First-principles data

DFT (r2SCAN) gives Al at the (11-23)[1-100] symmetric tilt grain boundary in hcp Ru (one solute atom per 0.83 nm²) (remark: this method missed its lab check) a min E_seg vs. substitutional solute in bulk Ru (E_seg < 0: segregation favored) of -0.79 eV.